DFT results

| Crystal | Space group | System | Method | Remark | a<sub>iso</sub>(²⁷Al) [MHz] | ²⁷Al anisotropic hyperfine constant b (A∥ = a + 2b) [MHz] |
|---|---|---|---|---|---|---|
| wurtzite AlN | P6<sub>3</sub>mc | S<sub>N</sub>–S<sub>N</sub> complex, charge -1, spin 1/2, about Cs symmetry, nucleus: Al with 3 N at 1.89 to 1.90 Å and 1 S at 2.25 Å, with the most spin | r2SCAN on HSE06 geometries | the isotropic part lacks core polarization | 289 | 30.6 |